Calculated properties

formula  space group  system  theory  remark  result
AgAuCu2Sn8  I4/mmm  -  DFT (PBEsol)  without LO-TO splitting  highest Γ-point phonon frequency 151 cm-1
CaHOF  R3m  -0.8% biaxial strain in the (0001) plane  HSE06 hybrid DFT  -  lowest optical-branch frequency at the BZ center (negative for an imaginary mode) 240.0 cm-1
trigonal ZrVMo  P3m1, trigonal  on the lattice of ZrNbMo  DFT (PBEsol)  without LO-TO splitting  highest Γ-point phonon frequency 202 cm-1
orthorhombic Ti<sub>6</sub>HfNb<sub>2</sub>In<sub>3</sub>  Cmmm, orthorhombic  -1.2% biaxial strain in the (001) plane  rev-vdW-DF2  -  electronic density of states near the Fermi level (within about 0.4 eV) 1.174 states/eV per atom
cubic CuLi  Pm-3m, cubic  -  r2SCAN meta-GGA  doubtful; without LO-TO splitting  highest Γ-point phonon frequency 392 cm-1
rhombohedral AlFBrI  R3m, rhombohedral  on the lattice of ScFBrI  HSE06+D3  -  average distance from each atom to its closest neighbor 2.535 Å; avg. NN distance at the Al site (3 neighbors) 2.209 Å
triclinic Cs<sub>3</sub>CuF<sub>6</sub>  P-1, triclinic  at 4 GPa  DFT-LDA  -  net spin moment 0.2 μB per atom
Ga3In2As4Sb  Imm2  -  PET-OMat-S (machine-learned potential)  without LO-TO splitting  highest Γ-point phonon frequency 240 cm-1